Relaxed structures from a DFT study of randomly placed Pt atoms on Ti sites in TiSi2 (Fddd); 11.9 per 100 lattice sites, or 36% of the Ti sites

They can include metastable forms, forms that only their symmetry keeps from distorting, and reference structures, such as a clean host or a free molecule. Many lattices were held, and may come from another functional. Learned potentials proposed many of the starting structures, and made any amorphous part.

A periodic cell (25 Pt, 140 Si and 45 Ti atoms), relaxed in PBEsol with the lattice free:
210
Lattice="-4.5359 -12.4227 4.2258 4.7071 4.2622 13.2359 -11.6149 8.4418 4.3845" pbc="T T T"
Si -1.105 -0.796 2.129
Si -3.385 0.59 2.222
Si -1.168 -3.3 2.326
Ti -3.498 -2.092 2.255
Pt -4.741 -8.105 3.984
Si -4.376 -11.253 4.224
Si -4.556 -5.424 4.246
Ti -6.913 4.127 4.214
Si -2.247 -6.803 4.31
Si -6.968 -1.094 4.341
Si -6.949 1.4 4.262
Si -2.349 1.412 4.282
Ti -2.327 -4.066 4.385
Pt -0.45 -0.202 4.387
Ti -4.689 0.117 4.434
Si -4.794 2.743 4.412
Si -9.13 5.456 4.382
Si -4.721 -2.858 4.455
Si -2.534 -1.441 4.472
Si -8.852 2.69 4.743
Si -8.262 -9.201 5.935
Si -5.707 -7.57 6.236
Ti -5.62 -10.314 6.275
Ti -8.012 -6.096 6.252
Si -10.31 -4.819 6.401
Si -8.019 -3.336 6.414
Ti -10.387 -1.922 6.433
Si -10.513 0.843 6.431
Pt -2.954 -5.928 6.537
Si -5.583 -5.178 6.518
Si -0.92 -4.628 6.493
Ti -1.076 -1.984 6.536
Si -8.09 -0.589 6.499
Si -12.81 -0.481 6.475
Ti -12.646 2.389 6.526
Si -7.946 5.257 6.496
Si -3.381 -3.265 6.562
Pt -5.763 -1.85 6.57
Si -3.425 -0.504 6.561
Si -0.973 0.822 6.561
Si -5.765 1.399 6.6
Ti -3.182 2.234 6.576
Si -0.58 3.244 6.722
Ti -10.223 6.54 6.66
Si -3.231 -9.398 6.752
Si -10.278 3.67 6.821
Si -4.867 4.101 6.773
Pt 1.471 1.8 6.903
Pt -7.923 2.725 7.019
Si -10.558 9.082 7.062
Pt -7.217 -8.498 7.97
Pt -13.77 -4.327 8.227
Si -9.1 -7.041 8.309
Si -4.482 -6.611 8.38
Si -11.518 -5.311 8.409
Si -6.558 5.792 8.449
Si -4.88 -9.016 8.49
Si -6.973 -5.129 8.564
Ti -9.277 -3.924 8.613
Si -11.523 -2.705 8.563
Si 0.074 -1.202 8.57
Si -9.243 -1.105 8.599
Si -14.072 -0.857 8.621
Ti -11.571 0.345 8.632
Ti 0.073 -4.101 8.716
Ti -4.639 -4.035 8.655
Si -6.923 -2.668 8.672
Si -2.264 -2.682 8.697
Si -4.605 -1.126 8.726
Ti -2.231 0.117 8.687
Ti -6.897 0.254 8.671
Si -4.539 1.384 8.727
Si -9.224 1.491 8.723
Si -2.283 -5.33 8.814
Si -11.551 3.028 8.782
Si -11.47 5.681 8.797
Ti -2.409 -8.194 8.896
Si -2.124 2.855 8.875
Ti -8.971 4.647 8.851
Si -2.291 5.634 8.856
Si 0.101 1.176 8.962
Si 2.397 2.784 8.999
Si -6.713 3.231 8.98
Si -8.81 7.226 8.969
Pt -4.411 4.199 9.202
Pt 0.037 4.244 9.213
Pt -10.239 -6.227 10.213
Si -7.014 -7.741 10.263
Pt -12.51 -1.546 10.45
Si -12.871 -4.165 10.66
Pt 0.937 -1.95 10.713
Si -10.282 -0.486 10.739
Si -8.27 -4.724 10.839
Si -1.129 -3.364 10.846
Ti -8.137 -1.931 10.811
Si -10.349 7.776 10.785
Ti -1.181 -6.23 10.915
Si -3.444 -4.694 10.889
Si -10.516 -3.146 10.9
Si -5.795 -3.117 10.868
Ti -3.417 -1.93 10.86
Si -5.779 -0.562 10.862
Si -1.152 -0.595 10.884
Si -3.393 0.842 10.929
Si -12.677 0.97 10.923
Si -8.055 0.971 10.869
Ti -10.363 2.302 10.934
Si -3.722 -7.194 11.036
Pt -5.944 -5.714 10.982
Ti -5.709 2.159 11.003
Si -8.014 3.479 11.012
Si -10.306 5.13 10.993
Ti -3.456 6.406 11.025
Si 1.186 0.749 11.123
Ti -1.067 2.112 11.062
Si -3.3 3.342 11.141
Si -5.739 5.035 11.13
Si -1.17 5.147 11.133
Si -5.772 7.64 11.139
Si 1.24 3.323 11.17
Si -7.947 9.15 11.248
Pt -7.934 6.232 11.375
Si 0.018 -5.503 13.044
Ti -2.212 -4.025 13.035
Si -4.603 -2.656 13.024
Si 0.171 -2.748 12.987
Si -6.849 -1.242 12.985
Si -2.276 -1.246 13.033
Pt -9.407 0.165 12.976
Si -9.34 -5.155 13.145
Si -4.562 -5.123 13.142
Ti -6.983 -3.998 13.067
Si -9.18 -2.519 13.088
Si -11.753 -1.082 13.127
Ti -4.616 0.121 13.063
Si -6.871 1.496 13.122
Si -11.641 1.595 13.076
Si -9.221 3.116 13.113
Si -4.516 5.467 13.13
Si -2.249 -6.928 13.156
Si -13.936 -2.384 13.165
Si -2.378 1.483 13.185
Si -4.606 2.921 13.206
Ti -2.243 4.212 13.239
Si 0.115 5.362 13.181
Si -2.357 7.025 13.24
Ti -4.61 8.405 13.241
Pt -11.464 -3.542 13.263
Pt -0.102 0.266 13.302
Si 2.373 1.41 13.349
Si 0.045 2.937 13.28
Ti -6.909 4.189 13.27
Ti 2.41 4.178 13.262
Ti -9.219 8.377 13.332
Si -6.917 9.749 13.335
Si -9.213 5.576 13.353
Si -6.925 7.219 13.397
Si -1.05 -4.778 15.146
Si -3.336 -3.178 15.133
Si -3.427 -0.627 15.131
Si -5.731 -4.778 15.232
Si -8.072 -3.208 15.236
Si 1.405 -3.173 15.192
Ti -0.987 -1.938 15.151
Ti -5.767 -1.842 15.202
Si -8.061 -0.493 15.195
Si -10.459 3.289 15.18
Pt -5.636 6.184 15.184
Si -0.994 -7.437 15.328
Ti -3.362 -6.028 15.283
Ti -10.356 -1.838 15.333
Si 1.297 -0.576 15.309
Si -10.353 0.842 15.333
Si -5.794 0.816 15.265
Ti -8.057 2.153 15.285
Si -3.407 4.829 15.341
Pt -1.119 6.121 15.272
Si -12.687 -0.525 15.368
Si -1.129 0.897 15.443
Ti -3.412 2.187 15.39
Si -5.745 3.328 15.384
Si -1.076 3.368 15.427
Si -3.494 7.685 15.421
Si -7.908 4.959 15.457
Si -5.792 9.157 15.541
Ti -8.103 10.453 15.545
Si -8.175 7.811 15.583
Pt -4.514 -3.761 17.235
Si -2.027 -5.585 17.328
Si -2.191 -2.532 17.313
Pt -2.529 0.095 17.307
Pt -9.238 3.891 17.25
Si -6.915 -2.737 17.351
Si -4.668 -1.171 17.366
Si -8.962 6.443 17.351
Si -9.19 -1.236 17.481
Ti -11.533 0.151 17.532
Si -9.297 1.373 17.497
Si -4.566 1.641 17.535
Si -6.88 3.154 17.538
Ti -4.591 4.347 17.499
Si -6.439 6.294 17.62
Pt -6.919 0.246 17.72
Si -6.892 11.356 17.659
Pt -6.644 8.841 18.078
Si -5.652 -3.081 19.52
Ti -7.97 -2.074 19.577
Si -10.364 -0.764 19.565
Si -8.032 1.256 19.656
Ti -10.32 2.358 19.658

A periodic cell (25 Pt, 140 Si and 45 Ti atoms), relaxed in PBEsol with the lattice free:
210
Lattice="-11.6719 -4.2542 0.1416 2.1715 -12.575 8.7465 -2.3922 8.2552 12.9839" pbc="T T T"
Si -1.161 -3.321 2.224
Si -1.089 -0.754 2.244
Ti -10.421 -6.394 2.331
Si -10.414 -3.486 2.341
Ti -8.073 -2.204 2.303
Ti -3.442 -2.046 2.284
Si -8.052 -4.977 2.392
Si -5.735 -3.367 2.409
Si -5.731 -0.866 2.377
Pt -5.597 -5.919 2.679
Si -2.45 -7.034 4.079
Si -6.917 -7.29 4.208
Si -0.231 -5.458 4.282
Si -2.266 1.431 4.329
Ti -9.438 -8.596 4.379
Si -9.24 -5.502 4.44
Si 0.117 -2.663 4.379
Si -11.59 -1.433 4.442
Si -2.248 -1.117 4.43
Ti -4.602 0.036 4.416
Si -9.208 -2.941 4.497
Si -4.626 -2.761 4.516
Si -6.947 -1.361 4.492
Ti -11.54 -4.242 4.557
Ti -6.811 -4.242 4.628
Pt -2.185 -3.698 4.566
Si -4.153 -5.373 4.655
Pt -8.216 -6.745 6.267
Si -1.107 3.356 6.443
Si -10.731 -7.918 6.528
Si -5.855 -7.755 6.484
Si -1.436 -7.645 6.541
Ti 0.892 -6.302 6.455
Si -1.115 0.823 6.457
Ti -3.419 2.167 6.528
Si -8.519 -11.977 6.646
Si -3.669 -9.432 6.604
Si -8.437 -9.342 6.584
Si 0.827 -9.07 6.574
Si -1.387 -4.969 6.555
Ti -10.446 -2.114 6.593
Ti -1.015 -1.922 6.637
Si -8.12 -0.875 6.608
Si -3.423 -0.612 6.551
Si -5.71 0.672 6.578
Si -10.303 -4.983 6.675
Si -8.064 -3.35 6.702
Si -3.356 -3.003 6.694
Ti -5.722 -2.031 6.677
Pt -3.686 -6.517 6.847
Pt -6.251 -10.654 6.867
Si -5.457 -4.742 6.929
Si -7.034 -5.861 8.292
Pt -11.337 0.207 8.281
Si -9.342 -7.248 8.491
Ti -4.649 4.182 8.54
Si -0.155 -9.766 8.735
Ti -7.154 -8.472 8.675
Ti -2.55 -8.483 8.725
Si -0.206 -7.046 8.67
Si -2.517 -5.398 8.735
Ti -0.115 -4.165 8.682
Si -9.298 -1.151 8.736
Pt -2.232 -0.029 8.658
Si -9.124 1.457 8.73
Si -4.796 1.592 8.686
Si -2.243 3.19 8.713
Si -7.183 -14.124 8.781
Ti -9.499 -12.708 8.833
Ti -0.109 -12.502 8.826
Si -7.277 -11.489 8.849
Si -2.448 -11.199 8.832
Si -9.506 -9.798 8.793
Si -4.855 -9.721 8.789
Si -4.902 -7.293 8.781
Pt -9.669 -3.67 8.751
Si -11.906 -2.724 8.782
Si -6.894 -2.659 8.812
Si -2.144 -2.56 8.809
Si -4.6 -1.078 8.843
Ti -6.918 0.004 8.81
Si -6.94 2.689 8.799
Si -9.413 -15.531 8.906
Si -2.364 -13.825 8.887
Si -11.096 -5.728 8.864
Pt -4.402 -3.549 8.908
Pt -4.625 -12.698 9.113
Si -8.219 -4.981 10.171
Si -3.744 3.201 10.728
Si -5.752 5.093 10.675
Si 0.982 -7.643 10.788
Si -8.208 -7.295 10.753
Ti -1.36 -6.317 10.842
Si -3.761 -5.137 10.837
Si -6.131 -3.978 10.817
Si -3.8 0.736 10.849
Ti -8.326 -10.625 10.938
Ti -3.671 -10.517 10.944
Ti 1.067 -10.489 10.875
Si -6.024 -9.383 10.916
Si -1.293 -9.17 10.884
Si -1.42 -3.632 10.907
Ti -8.328 -2.316 10.891
Si -10.739 -0.837 10.898
Si -1.506 -0.802 10.879
Si -8.429 0.392 10.884
Ti -1.428 1.984 10.857
Si -8.259 -13.449 10.992
Si -6.002 -11.876 10.992
Si -1.3 -11.837 10.972
Si -10.659 -9.352 10.95
Si -3.539 -7.849 10.964
Pt -5.734 -6.677 11.004
Si -10.764 -3.397 10.951
Si -5.989 -1.083 11.024
Si -12.859 0.444 10.962
Ti -10.509 1.869 11
Si -8.11 3.155 10.982
Pt -3.62 6.433 11.099
Pt -11.145 -6.415 11.226
Pt -6.243 1.454 11.346
Pt -3.714 -2.241 11.357
Pt -9.283 -8.203 12.695
Pt -6.914 4.496 12.725
Si -2.578 1.106 12.947
Ti -0.116 -8.414 13.024
Si -0.235 -5.594 12.997
Ti -2.593 -4.382 13.044
Si -4.897 2.775 12.968
Ti -2.5 4.068 12.954
Si -9.49 -11.541 13.06
Si -4.74 -11.394 13.056
Si -2.463 -9.811 13.079
Si -7.212 -9.73 13.087
Ti -4.852 -8.492 13.098
Si -7.066 -7.097 13.123
Si -2.481 -7.07 13.056
Si -9.609 -5.72 13.12
Ti -11.906 -4.365 13.141
Si -9.509 -3.207 13.057
Si -5.032 -3.238 13.121
Si -11.95 -1.68 13.148
Si -7.142 -1.586 13.115
Si -11.816 1.175 13.104
Si -9.31 5.351 13.116
Si -4.644 5.477 13.111
Si -2.283 7.038 13.097
Ti -7.114 -12.625 13.161
Si -4.843 -5.718 13.16
Si -0.314 -3.081 13.154
Si -2.538 -1.353 13.211
Pt -9.578 -0.506 13.173
Ti -4.974 -0.157 13.225
Si -9.16 2.808 13.209
Ti -11.554 3.901 13.188
Si -7.495 1.001 13.429
Pt -7.29 -4.53 13.467
Pt -3.479 2.057 14.987
Si -5.956 3.606 15.004
Si -8.124 -11.47 15.125
Pt -5.768 -10.522 15.086
Pt -10.882 -10.491 15.248
Si -3.595 -9.173 15.177
Si -8.64 -9.092 15.22
Si -1.325 -7.715 15.153
Si -1.467 -4.985 15.222
Si -3.741 -3.592 15.185
Si -8.438 -1.331 15.248
Si -12.969 -0.922 15.242
Si -10.68 0.361 15.224
Si -1.395 0.466 15.179
Si -6.07 -7.755 15.288
Ti -8.423 -6.558 15.336
Ti -3.711 -6.48 15.253
Si -10.733 -5.236 15.295
Ti -10.737 -2.463 15.261
Ti -6.13 -2.413 15.319
Ti -1.423 -2.309 15.251
Si -3.809 -1.117 15.283
Si -8.48 -3.741 15.417
Si -10.749 -7.771 15.49
Si -6.019 -5.216 15.49
Si -6.346 0.357 15.477
Si -4.902 -7.346 17.419
Si -2.368 -5.774 17.351
Si -11.946 -5.682 17.443
Pt -4.515 -4.456 17.356
Si -11.972 -3.099 17.449
Si -9.678 -1.801 17.445
Si -4.913 -1.465 17.414
Ti -2.654 -0.135 17.377
Si -0.143 -6.957 17.504
Ti -0.207 -4.382 17.476
Si -7.294 -3.298 17.518
Si -2.482 -2.978 17.45
Pt -7.418 -0.763 17.505
Si -9.503 -9.864 17.586
Ti -7.224 -8.564 17.553
Si -9.581 -7.256 17.622
Si -7.425 -5.889 17.576
Ti -9.612 -4.468 17.566
Si -6.04 -3.777 19.547
Pt -11.049 -6.478 19.571
Ti -6.026 -6.382 19.613
Si -1.468 -3.56 19.601
Ti -3.8 -2.289 19.581
Si -10.602 -9.431 19.743
Si -3.844 -4.971 19.707
Si -8.232 -7.926 19.763
Si -8.311 -5.083 19.775

A periodic cell (25 Pt, 140 Si and 45 Ti atoms), relaxed in PBEsol with the lattice free:
210
Lattice="-11.6391 -0.0328 -4.1609 -2.4856 -12.3905 8.6649 -2.5484 8.39 13.1709" pbc="T T T"
Si -10.424 1.04 -1.715
Pt -7.307 -0.601 -0.235
Si -9.618 -1.399 0.037
Si -4.64 -1.31 -0.006
Ti -2.168 -0.09 -0.017
Si -11.746 -5.459 0.084
Ti -9.369 -4.351 0.144
Si -7.111 -3.038 0.083
Si -11.697 -2.907 0.133
Ti -11.685 0.12 0.278
Si -9.361 1.583 0.458
Pt -10.496 -6.457 2.02
Si -7.966 0.573 2.047
Si -5.863 -0.873 2.129
Si -3.369 0.637 2.14
Pt -5.616 1.69 2.114
Si -10.53 -3.265 2.222
Ti -8.221 -2.154 2.189
Ti -3.501 -2.05 2.199
Si -1.057 -0.644 2.243
Si -8.167 -4.939 2.256
Si -5.89 -3.384 2.281
Ti -12.827 -2.062 2.322
Si -10.512 -0.837 2.314
Si -12.852 -7.333 2.443
Si -12.883 -4.794 2.372
Si -12.889 0.671 2.35
Pt -10.937 2.385 2.438
Si -2.317 1.289 4.224
Si -9.518 -5.462 4.331
Ti -2.37 -4.124 4.347
Si -4.709 -2.779 4.336
Si -2.325 -1.281 4.324
Si -7.065 -1.213 4.314
Ti -4.712 -0.054 4.269
Si -7.079 1.486 4.273
Si -4.882 2.93 4.302
Si -4.741 -5.446 4.416
Ti -7.098 -4.084 4.364
Si -9.373 -2.678 4.396
Ti -9.373 0.151 4.356
Si -9.427 2.877 4.443
Si -14.037 -11.076 4.522
Si -7.051 -6.991 4.512
Pt -11.689 -4.037 4.469
Si -11.71 -1.092 4.454
Si -11.8 1.402 4.55
Ti -11.988 4.221 4.602
Si -11.681 -6.828 4.742
Si -11.679 -9.278 4.763
Ti -9.353 -8.232 4.783
Pt -11.667 -11.762 4.913
Pt -3.558 1.918 6.156
Si -5.931 0.83 6.329
Pt -5.352 -10.679 6.368
Pt -8.219 -5.939 6.373
Si -8.206 -3.164 6.446
Si -3.548 -0.771 6.444
Si -5.843 -4.696 6.497
Si -3.53 -3.325 6.502
Ti -5.895 -1.981 6.46
Si -8.26 -0.672 6.48
Ti -3.545 -6.119 6.612
Ti -10.539 -1.983 6.603
Si -12.879 -0.688 6.633
Ti -8.25 2.139 6.58
Si -10.671 3.355 6.625
Si -1.582 3.576 6.596
Si -3.584 -8.917 6.653
Si -5.853 -7.336 6.659
Si -10.742 -4.703 6.743
Si -12.915 -3.277 6.735
Si -10.581 0.787 6.651
Ti -12.965 2.058 6.75
Si -5.922 3.353 6.685
Si -12.944 -8.852 6.828
Si -13.124 4.746 6.772
Si -8.22 4.994 6.768
Ti -10.682 6.207 6.779
Si -8.404 -11.761 6.85
Si -10.493 -7.315 6.933
Ti -12.945 -6.073 6.874
Ti -10.553 -10.074 6.97
Si -8.202 -9.127 7
Pt -6.95 0.147 8.445
Si -6.909 -11.021 8.544
Si -7.056 -5.348 8.604
Pt -9.255 -3.941 8.561
Si -6.946 -2.734 8.596
Si -2.417 -2.632 8.64
Si -4.691 -1.224 8.593
Ti -2.448 0.13 8.633
Si -4.683 1.57 8.638
Si -4.759 -9.64 8.652
Ti -4.743 -4.026 8.677
Si -9.41 -1.267 8.747
Si -9.474 1.367 8.748
Ti -2.405 -8.077 8.785
Pt -6.895 -7.998 8.775
Si -4.677 -6.733 8.802
Si -2.442 -5.354 8.782
Si -13.862 -1.419 8.85
Si -7.086 2.835 8.757
Si -2.607 2.927 8.817
Si -11.97 5.356 8.801
Si -2.702 5.526 8.815
Si -14.299 -9.39 8.882
Si -11.661 -2.748 8.896
Ti -11.669 -0.027 8.892
Si -14.105 1.302 8.915
Si -11.896 2.687 8.943
Pt -9.756 3.99 8.86
Ti -4.916 4.184 8.93
Si -7.197 5.561 8.881
Si -9.439 6.966 8.891
Ti -11.865 -8.007 9.005
Si -14.3 -6.795 8.956
Ti -14.258 -3.96 8.957
Ti -14.228 4.025 9
Si -9.428 -9.361 9.148
Si -12.094 -5.237 9.136
Si -9.891 -6.275 9.241
Si -14.228 6.683 9.213
Si -8.39 -7.31 10.75
Ti -3.58 -1.978 10.747
Pt -7.92 -1.827 10.676
Si -5.823 -0.561 10.75
Ti -3.631 -10.233 10.821
Ti -6.083 -6.052 10.84
Si -8.323 -4.706 10.754
Si -5.915 -3.328 10.782
Si -8.186 0.747 10.839
Si -3.597 0.814 10.784
Si -5.999 -9.054 10.852
Si -3.698 -7.435 10.928
Si -3.647 -4.741 10.893
Si -10.95 7.24 10.86
Si -13.102 0.513 11.035
Ti -6.071 2.025 11.044
Si -3.759 3.267 11.041
Si -6.269 4.708 11.036
Si -10.635 -8.556 11.081
Si -13.37 -7.454 11.113
Ti -10.609 1.89 11.098
Si -13.009 3.11 11.126
Si -8.356 3.35 11.102
Pt -12.855 5.656 11.092
Pt -4.032 5.979 11.093
Ti -8.442 6.078 11.101
Si -6.067 7.464 11.088
Si -11.322 -2.683 11.244
Si -10.149 -0.675 11.158
Si -10.571 4.593 11.16
Si -13.41 -4.689 11.268
Pt -11.323 -6.092 11.371
Pt -13.735 -2.115 11.535
Si -9.764 -4.949 12.82
Si -7.279 -6.975 12.908
Si -4.915 -2.604 12.856
Pt -4.457 -0.126 12.887
Ti -5.01 -8.15 13.022
Si -4.974 -5.31 12.999
Ti -7.328 -3.763 12.961
Si -12.046 1.251 13.097
Ti -9.62 -8.136 13.235
Si -7.037 -1.322 13.239
Si -4.925 2.839 13.177
Si -14.434 -5.445 13.341
Si -9.655 -2.519 13.335
Ti -14.359 0.028 13.31
Si -7.364 0.992 13.263
Si -9.6 2.687 13.311
Si -4.848 5.486 13.313
Si -12.107 -7.073 13.397
Ti -12.123 -3.925 13.402
Pt -7.222 4.269 13.433
Si -12.149 -1.307 13.536
Pt -9.921 0.013 13.609
Si -14.673 -2.835 13.746
Pt -8.468 -5.784 14.64
Si -6.239 -4.904 15.063
Si -4.175 -3.246 15.124
Ti -3.994 -6.107 15.245
Si -6.348 -7.363 15.282
Si -4.106 -0.621 15.295
Ti -3.795 2.011 15.291
Si -3.78 4.773 15.344
Si -10.796 -4.797 15.413
Si -8.593 -3.254 15.437
Si -6.092 3.366 15.435
Si -6.188 0.863 15.508
Ti -8.451 2.046 15.481
Ti -10.849 -2.009 15.677
Pt -6.406 -1.773 15.734
Si -13.046 -0.595 15.688
Si -8.617 -0.64 15.715
Si -10.833 0.816 15.705
Si -13.121 -3.428 15.753
Pt -15.384 -1.477 15.768
Si -15.094 -4.867 16.366
Pt -5.048 -4.229 17.217
Si -7.603 -5.659 17.325
Si -7.241 -3.201 17.512
Si -4.947 1.458 17.618
Ti -9.703 -4.052 17.73
Si -5.013 -1.044 17.673
Ti -7.309 0.203 17.748
Si -11.899 -2.548 17.929
Si -9.565 -1.221 17.935
Si -5.53 -4.059 19.691
